We ran r2SCAN on Rb4H2O2BrCl (Pm, #6) and found that its average electron effective mass is 0.42 m0.
When AlInGa2Sb3As (Cm) is calculated with LMBJ (remark: doubtful), the average electron effective mass is 0.16 m0.